Calculated properties

| Formula | Symmetry | Theory | Nearest neighbours (Ni–Ni) [Å] | Nearest neighbours (Ni–Ga) [Å] | Nearest neighbours (Y–Ni) [Å] |
|---|---|---|---|---|---|
| Y4Ni4Ga | #12 | r²SCAN | 2.44 | 2.45 | 2.85 |